With r2SCAN, we obtain for Y2ScSn2 (P4/mbm, no. 127) (remark: metallic, and in good metals electrons carry most of the heat) a Pugh's ratio B/G of 1.53, a speed of longitudinal sound waves of 4.84 km s⁻¹, a transverse acoustic velocity of 2.86 km s⁻¹, an average acoustic velocity of 3.17 km s⁻¹, a Debye temperature of 315 K and a minimum lattice thermal conductivity of 0.65 W/mK.
Calculations on In3Te (P4/mmm, no. 123) with r2SCAN+rVV10 (remark: metallic, and in good metals electrons carry most of the heat) yield a Pugh's ratio B/G of 2.68, a speed of longitudinal sound waves of 2.72 km s⁻¹, a transverse acoustic velocity of 1.36 km s⁻¹, an average acoustic velocity of 1.52 km s⁻¹, a Debye temperature of 149 K and a minimum lattice thermal conductivity of 0.33 W/mK.
With r2SCAN+U, we obtain for MgFe3(PO4)3 (P1) a Pugh's ratio B/G of 1.35, a speed of longitudinal sound waves of 3.82 km s⁻¹, a transverse acoustic velocity of 2.33 km s⁻¹, an average acoustic velocity of 2.57 km s⁻¹, a Debye temperature of 320 K and a minimum lattice thermal conductivity of 0.82 W/mK.
Calculations on BaGeP (P2_1/m, no. 11) with r2SCAN+rVV10 (remark: metallic, and in good metals electrons carry most of the heat) yield a Pugh's ratio B/G of 2.29, a speed of longitudinal sound waves of 3.62 km s⁻¹, a transverse acoustic velocity of 1.90 km s⁻¹, an average acoustic velocity of 2.13 km s⁻¹, a Debye temperature of 205 K and a minimum lattice thermal conductivity of 0.43 W/mK.